{"compound": "hexagonal TaBiBr6", "space_group": "P-6m2, hexagonal", "system": "(10-10) slab", "method": "optB86b-vdW", "remark": "perhaps lowered by a distortion", "surface energy [J/m²]": 0.08}
{"compound": "BaSr3CaPt5", "space_group": "Cmcm", "system": "(010) surface", "method": "r2SCAN+rVV10", "surface energy [J/m²]": 0.43}
{"compound": "IrPtSi", "space_group": "Pnma", "system": "(101) surface", "method": "r2SCAN", "surface energy [J/m²]": 2.21}
{"compound": "hexagonal Al3RuNi2Sm3", "space_group": "P-62m, hexagonal", "system": "(20-21) slab, treated as non-magnetic", "method": "r2SCAN", "surface energy [J/m²]": 1.33}
{"compound": "rhombohedral Ba2SbH", "space_group": "R-3m, rhombohedral", "system": "(10-11) slab", "method": "r2SCAN+rVV10", "remark": "perhaps lowered by a distortion", "surface energy [J/m²]": 0.41}
{"compound": "tetragonal Al2Hf2MgLi", "space_group": "P-4m2, tetragonal", "system": "(001) slab, alternate slab termination", "method": "PBE", "surface energy [J/m²]": 1.10}
{"compound": "trigonal Ga2BaH2", "space_group": "P-3m1, trigonal", "system": "(11-22) slab", "method": "r2SCAN+rVV10", "surface energy [J/m²]": 0.99}
{"compound": "cubic perovskite MgAgF3", "space_group": "Pm-3m, cubic", "system": "(100) slab", "method": "r2SCAN", "surface energy [J/m²]": 0.64}